First-principles data

Task: estimate the HSE06 result for ZnTa2N4 in Fd-3m.
Answer: volume 11.9 Å³ per atom

Q: What does r²SCAN+rVV10 give for triclinic Ba(C₆H₄O₂N)(NO₃) in P1̄, triclinic?
A: The shear modulus is 10 GPa and the Young's modulus is 26 GPa.

Task: estimate the r2SCAN result for ω-zirconium (without spin polarization).
Answer: density 6.55 g/cm³, cohesive energy 5.69 eV/atom and states at Fermi level 0.866 per eV per atom
When Zr (P63/mmc) is measured, the cohesive energy is 609 kJ/mol (atomisation enthalpy). When Zr (ω, P6/mmm) is measured, the density is 6.59 g/cm³.

Q: What does r²SCAN+DMFT at 600 K with a fixed double counting, paramagnetic give for tetragonal Ti₁₀CrSb₅ in I422, tetragonal?
A: The paramagnet's gap by DMFT is 0.0 eV, the mass enhancement by DMFT is 1.25, the electronic heat capacity coefficient γ by DMFT, per formula unit is 42.3 mJ/(mol K²), the largest instantaneous local moment along one axis by DMFT is 2.07 μB and the paramagnet's largest lasting local moment along one axis by DMFT is 0.39 μB.

Task: estimate the r²SCAN+D4 result for orthorhombic HfAsTe in Immm, orthorhombic.
Answer: density 9.47 g/cm³, energy above competing phases 10 meV/atom and states at Fermi level 0.11 per eV per atom

Task: estimate the r2SCAN result for trisodium oxybromide antiperovskite.
Answer: volume 18.7 Å³ per atom

Task: estimate the r2SCAN result for Zr3Ir in I-42m.
Answer: theoretical band gap 0.00 eV
When it is measured, the band gap is 0 eV (a metal, no gap).

Q: What does r2SCAN give for MgAl2GeN4 in Pmn21?
A: The density is 3.89 g/cm³, the energy above competing phases is 5 meV/atom and the cohesive energy is 5.17 eV/atom.

Q: What does the RPA on formation and cohesion (on r²SCAN's orbitals) give for tetragonal MnCo₅Ga₂ in I4/mmm, tetragonal?
A: The cohesive energy by the RPA is 3.68 eV per atom.

Q: What does r2SCAN give for the tetragonal NbRh(112) surface in P4/mmm, tetragonal?
A: The surface energy is 2.49 J/m².

Q: What does r2SCAN give for thallium magnesium fluoride fluoroperovskite?
A: The volume is 13.6 Å³ per atom.

Q: What does G0W0 from HSE06 give for rhombohedral Zn₂SeS in R3m, rhombohedral?
A: The least direct gap by G0W0 from HSE06 is 3.29 eV and the excess of the least direct gap over the band gap by G0W0 from HSE06 is 0.00 eV.

Q: What does r2SCAN give for tetragonal Co₂Al in P4/mmm, tetragonal?
A: The shear modulus is 110.5 GPa and the Young's modulus is 276 GPa.

Task: estimate the r2SCAN result for Ca5Al6O14 in Cmc21.
Answer: shear modulus 50 GPa and Young's modulus 130 GPa

Q: What does r2SCAN give for MgGaF5 in C2/c?
A: The energy of formation is -3.24 eV per atom.

Task: estimate the derived from diffusion Monte Carlo on cohesion (with LDA's fixed nodes) and from the RPA on formation and cohesion (on r²SCAN's orbitals) result for orthorhombic SiSeS in Ima2, orthorhombic.
Answer: shortfall of the RPA's cohesive energy 0.21 eV per atom

Q: What does r2SCAN give for the orthorhombic magnesium tin nitride(210) surface (remark: may be polar)?
A: The surface energy is 1.88 J/m².

Task: estimate the HSE06 result for Sc2IrO6 in P321.
Answer: volume 11.6 Å³ per atom

Q: What does r2SCAN give for tetragonal La₃Ni₂B₂N₃ in I4/mmm, tetragonal?
A: The density is 7.06 g/cm³, the energy above competing phases is 14 meV/atom, the cohesive energy is 5.93 eV/atom and the states at Fermi level is 0.35 per eV per atom.
In experiments on it, the density is 6.942 g/cm³ (tetragonal, calculated from X-ray cell).

Q: What does r2SCAN give for MoMnP in Pnma?
A: The shear modulus is 107 GPa and the Young's modulus is 273 GPa.

Q: What does AMSET (on r²SCAN's bands) give for rhombohedral LaGaTe₂ in R3̄m, rhombohedral (light: 638, lifetime: 1, gap: HSE06, bands: semilocal)?
A: The mobility of electrons in the cell is 27.0 cm²/(V s) and the mobility of holes in the cell is 103.1 cm²/(V s).

Task: estimate the r2SCAN result for the tetragonal Mg₃Rh₅B₂(210) surface in P4/mbm, tetragonal.
Answer: surface energy 1.83 J/m²

Q: What does r2SCAN give for the rhombohedral CuFeO₃(21̄1̄3) surface in R3̄, rhombohedral?
A: The surface energy is 1.08 J/m².

Task: estimate the r²SCAN+rVV10 result for monoclinic CsTe₄ in P2₁/c, monoclinic.
Answer: energy of formation -0.48 eV per atom